Calculated properties

At the HSE06 level, substitutional W on the Ge site in α-GeSe (space group Pnma) (remark: this charge state isn't settled) shows a distance from the W atom to its nearest neighbour, Ge (charge -2) of 2.46 Å and a displacement of the W atom from the lattice site (charge -2) of 0.92 Å.